Compound	Space group	Method	Result
KNa3WO5	C2/m	hybrid DFT (HSE06)	calculated min. direct gap 5.38 eV
ordered ZrSe₁.₅S₁.₅	Pm, monoclinic	hybrid DFT (HSE06)	calculated min. direct gap 1.54 eV; calculated band gap in the presence of spin-orbit coupling 1.28 eV
SbSe₂	C2/m, monoclinic	hybrid DFT (HSE06)	calculated min. direct gap 1.05 eV; calculated band gap in the presence of spin-orbit coupling 0.96 eV
Sr₂AlSbO₆	Fm3̄m, cubic	hybrid DFT (HSE06)	calculated min. direct gap 4.13 eV
sodium silver sulfide (NaAgS₅)	P2/c, monoclinic	hybrid DFT (HSE06)	calculated min. direct gap 2.43 eV; calculated band gap in the presence of spin-orbit coupling 2.29 eV
ordered Ba₀.₇₅Ca₀.₂₅O	Amm2, orthorhombic	hybrid DFT (HSE06)	calculated min. direct gap 3.75 eV
ZnBe3Se4	I-42m	hybrid DFT (HSE06)	calculated min. direct gap 3.54 eV; calculated band gap in the presence of spin-orbit coupling 3.39 eV
Cu3PS4	Pmn21	hybrid DFT (HSE06)	calculated min. direct gap 2.36 eV